We ran r2SCAN+rVV10 on a shorted capacitor of tetragonal (P4mm) KNbO3 (001) between VN(001) electrodes (16 cation planes thick, ending in NbO2 below and KO above, rock-salt VN strained to fit the film, started as one domain, polarized toward the top interface, polarity named as it started) (remark: not checked against measurements; the film split into two opposed domains, so its polarization and field are only means; carriers spilled into the film in r2SCAN+rVV10, so barriers and fields reflect a pinned band edge, not the interface; rough, as the potential in the film isn't linear) and found that its D (mid-film) is -1.9 μC/cm².

When a capacitor at V = 0 (film: wurtzite ZnO (0001), both electrodes: TaC (111) with Ta termination) (8 cation planes across the film, misfit taken up by straining the rock-salt TaC, single-domain configuration) is calculated with r2SCAN+rVV10 (remark: not checked against measurements; an interface reacted; sensitive to the k-mesh; carriers spilled into the film in r2SCAN+rVV10, so barriers and fields reflect a pinned band edge, not the interface), the D (mid-film) is 90.6 μC/cm².